Task: estimate the HSE06 with spin-orbit coupling result for orthorhombic CuSi2P3 in Cmc21.
Answer: narrowing of HSE06's band gap by spin-orbit coupling 0.00 eV